According to r2SCAN meta-GGA, cubic MgHfPd₂ (Fm3̄m) has a lattice constant a of 6.477 Å, a density of 10.16 g/cm³ and a mean distance to the nearest neighbour of 2.805 Å.
According to PET-OMat-S (machine-learned potential), hexagonal Zr₃Hf₃Ge₂Si (P6̄2m) has an elastic constant C44 of 82.28 GPa, a highest zone-centre vibration of the computed cell of 414.0 cm⁻¹, a Poisson's ratio (Hill average) of 0.278, a longitudinal speed of sound in a polycrystal of 4.816 km/s, a transverse speed of sound in a polycrystal of 2.671 km/s and an elastic Debye temperature of 327.6 K.
According to GGA-PBEsol, CsMgSbBr6 (P312) has a volume of 38.7 Å³ per atom.
According to GGA-PBEsol, trigonal Cd₃Be₃S₂Se₄ (P3m1) (remark: doubtful) has a mean electronic relative permittivity of 6.648 and a long-wavelength refractive index (mean over directions) of 2.578.
At the HSE06 hybrid DFT level, trigonal In₄Al₂AsSb₅ (P3m1) (+2% biaxial strain in the (0001) plane) shows a computed smallest direct gap of 0.267 eV, an energy relative to the unstrained cell of 8.398 meV/atom and a mean in-plane stress, positive in tension of 2.048 GPa.
According to DFT-LDA, trigonal In₃AlN₃P (P3m1) has a volume of 16.1 Å³ per atom.
According to GGA-PBEsol, ZnInAlO4 (Imma) (remark: doubtful) has a hole mass (harmonic mean over directions) of 1.338 m_e.
At the HSE06 hybrid DFT level, tetragonal HfAgPtZn (I4̄m2) (remark: without LO-TO splitting) shows a highest zone-center phonon of 152 cm⁻¹.